| crystal | space group | functional | ratio of absorption cross-section to particle volume for a small sphere suspended in water at wavelengths of 400 to 700 nm [μm²/μm³] | ratio of absorption cross-section to particle volume for a small sphere suspended in water at wavelengths of 700 to 1350 nm [μm²/μm³] |
|---|---|---|---|---|
| Rh2CuAl4 | P4/mmm | DFT (r2SCAN) | 31 | 2.0 |
| Ag4Au3Sn2 | C2/m | DFT (r2SCAN) | 18 | 2.2 |
| Sc2Mg3Ag3 | R3m | DFT (r2SCAN) | 27 | 6.7 |
| LiBaAgAs2 | I-4m2 | DFT (r2SCAN) | 11 | 2.9 |
| Zr2WMn3 | R-3m | DFT (r2SCAN) | 11 | 3.5 |
| Sc3SnC | Pm-3m | DFT (r2SCAN) | 12 | 3.2 |
| FePd4Cu3 | P4/mmm | DFT (r2SCAN) | 16 | 3.1 |
| Rh3B2 | R-3c | DFT (r2SCAN) | 24 | 4.8 |
| Tb2Rh3Si5 | C2/c | DFT (r2SCAN) | 14 | 6.0 |
| Pd8Pt2Al | C2/m | DFT (r2SCAN) | 15 | 2.8 |
| BaPdZn | P-6m2 | DFT (r2SCAN) | 25 | 7.4 |
| AgAu12Al6 | R-3 | DFT (r2SCAN) | 17 | 2.9 |
| Ba2NiCuSb2 | P-6m2 | r2SCAN+rVV10 | 17 | 9.4 |
| HfNbC2 | R-3m | DFT (r2SCAN) | 12 | 12 |
| TiCuSi2 | P4/nmm | DFT (r2SCAN) | 12 | 4.5 |
| NiRuRh | Imm2 | DFT (r2SCAN) | 6.6 | 1.5 |